First-principles data

formula, space group, method, remark, BeBr2–BeCl2 mixing energy (Ibam endmembers as reference) [meV atom⁻¹]
ordered BeBr0.5Cl1.5, Cm, DFT-LDA, doubtful: it includes the strain energy of another functional's geometry, 2.206